{"formula": "orthorhombic SiSe₂", "case": "Li dopant on a Si site, site fraction 1/12", "xc": "rVV10", "remark": "doubtful: the moment doesn't fit the electron count, so bands are partly filled on this k-mesh", "net spin magnetization integrated over the cell [μ_B]": 2.782, "maximum site-projected spin moment [μ_B]": 0.256}
{"formula": "monoclinic SrWO₄", "sg": "C2/c, No. 15", "case": "Ag dopant on a W site, site fraction 1/4", "xc": "SOGGA11", "net spin magnetization integrated over the cell [μ_B]": 3, "maximum site-projected spin moment [μ_B]": 0.706}
{"formula": "orthorhombic Cs₂Mn₃Se₄", "sg": "Ibam, No. 72", "case": "neutral Mn self-interstitial, supercell of 36 atoms", "xc": "DFT (PBEsol)", "remark": "not the ground state; doubtful: it relaxed to a cell whose proportions differ from the given one's by over 8%", "net spin magnetization integrated over the cell [μ_B]": 63, "maximum site-projected spin moment [μ_B]": 4.318}
{"formula": "orthorhombic TiMnO₄", "sg": "Cccm, No. 66", "case": "neutral antisite Ti on the Mn sublattice, supercell of 36 atoms", "xc": "DFT (LDA)", "net spin magnetization integrated over the cell [μ_B]": 15, "maximum site-projected spin moment [μ_B]": 2.820}